cubic BN (F-43m) with Ge at 1.56% of the N positions and a dopant density of 1.3 × 10²¹ /cm³, neutral dopants in a periodic supercell, lattice constants fixed at the undoped r2SCAN values, 3m site symmetry, without SOC / HSE06 on r2SCAN geometries (remark: not checked against measurements; another form is close in energy, and other methods may prefer it; one dopant per cell can't show mixed charge states) / number of free charge carriers in the host bands per impurity atom 0.00
MgZnO2:Hf (space group Pmc2₁) with Hf substituting 12.5% of Mg, [Hf_Mg] = 2.6×10²¹ cm⁻³, ordered alloy, periodic neutral dopants, undoped r2SCAN lattice, site symmetry m, no SOC / TASK on r2SCAN geometries (remark: not checked against measurements; the host is distorted throughout the cell; one dopant per cell can't show mixed charge states) / number of free charge carriers in the host bands per impurity atom 0.00
2H-WS2 (P63/mmc) with Si on 2.08% of the S sites (7.7×10²⁰ cm⁻³), bulk layered crystal, periodic array of neutral dopants, at the undoped r2SCAN+rVV10 lattice, no spin-orbit coupling / r2SCAN on r2SCAN+rVV10 geometries (remark: not checked against measurements; one dopant per cell can't show mixed charge states) / number of free charge carriers in the host bands per impurity atom 0.00
S-doped SnO2 (P42/mnm, 1.04% of O sites substituted, 5.7×10²⁰ cm⁻³), dopants neutral and periodically arranged, cell fixed at undoped r2SCAN, Wyckoff site symmetry m, no SOC / TASK on r2SCAN geometries (remark: not checked against measurements; another form is close in energy, and other methods may prefer it) / number of free charge carriers in the host bands per impurity atom 0.00